With transition-state theory on r2SCAN+rVV10 (no better than guessing on published processes), we obtain for the initial uptake of tetrakis(dimethylamido)hafnium after the inhibitor butanal (100 Pa; a full layer wherever it stays) on clean W(110) vs. amorphous TiO2 with 4.1 OH/nm² (precursor at 10 Pa) (remark: this method missed its lab check on sticking probabilities; first steps on ideal surfaces, not a film's selectivity; one patch of a glass that a learned potential made; this approach missed its lab check on selectivity; uptake on TiO2 is rough; uptake on W(110) may be too high) a log10 of the relative uptake rate on W(110) versus TiO2 at 150 °C of -17.8, a log10 of the relative uptake rate on W(110) versus TiO2 at 250 °C of -16.5 and a log10 of the relative uptake rate on W(110) versus TiO2 at 350 °C of -15.5.